DFT results

Mo(110) (clean) vs. a-SiO₂ (4.1 OH nm⁻²), initial uptake of MoOCl4 after the inhibitor acetylacetone (enol) (100 Pa; a full layer wherever it stays), gas-phase precursor at a pressure of 10 Pa by transition-state theory on optB88-vdW//r²SCAN+rVV10 (no better than guessing on published processes) (remark: r2SCAN+rVV10 missed its lab check on sticking probabilities; first steps on ideal surfaces, not a film's selectivity; one patch of a glass that a learned potential made; the slab has a lower form; this approach missed its lab check on selectivity; uptake on Mo(110) may be too high) -> log10 of the relative uptake rate on Mo(110) versus SiO₂ at 250 °C 1.1